First-principles data

Q: What does PBEsol on HSE06 geometries give for a Li–Mg defect pair (Li_Al–Mg_Al) in AlN (charge -1, spin 1, about Cs symmetry, nucleus: Al with 4 N at 1.85 to 1.91 Å, 1.85 Å from the atom with the most spin, mean of 2 alike)?
A: The quadrupole coupling eQVzz/h of ²⁷Al is 4.46 MHz and the net spin on the atom (in its Voronoi cell) is 0.002 electrons.

Q: What does DD-PBE0 on HSE06 geometries give for a C–Ga defect pair (C_O–Ga_Al) in alpha-Al2O3 [#167] (charge -1, spin 1/2, about C1 symmetry, nucleus: Al with 5 O at 1.88 to 2.05 Å and 1 C at 1.89 Å, 1.89 Å from the atom with the most spin)?
A: The quadrupole coupling eQVzz/h of ²⁷Al is -15.7 MHz and the net spin on the atom (in its Voronoi cell) is 0.014 electrons.